Computed values

* La3ScO6 in R3: DFT (PBEsol) ΔE_f -3.46 eV/atom
* (1 1 0)-oriented Rh4Al surface in #87, 12.6 Å thick: HISS N(E) within ~0.2 eV of E_F 0.473 states/eV per atom
* (1 1 0)-oriented Sc5MnCu4 surface in #123, 9.0 Å thick: MACE-MPA-0 (machine-learned potential) E_surf 1.13 J/m²
* Sr9LaPd4In2 in P1, middle pair: hybrid DFT (HSE06) (remark: doubtful: it includes the strain energy of another functional's geometry) pair interaction energy E_int (negative values indicate attraction) 0.046 eV
* (1 1 0)-oriented BaMg surface in #123, 12.2 Å thick: rMS-RPBEl work function φ 2.26 eV
* (0001)-oriented Ca2RuZn6 surface in #164, 5.8 Å thick: PBEsol+DMFT long-time d-shell moment in the paramagnet (maximum over sites) 0.084 μB, largest equal-time local magnetic moment of any d shell 1.288 μB, mass enhancement factor 1.038
* NiAu3 in #12, Mn_Ni defect, 1/8 substitution: optB88-vdW (remark: doubtful: it includes the strain energy of another functional's geometry) substitution energy -0.64 eV
* Cd5ZnS4Se2 in #25, Zn_Cd× defect (next to 3 S and 1 Se), 24-atom host supercell, chemical potentials taken from the elemental phases: SevenNet-0 (machine-learned potential) energy of formation -0.20 eV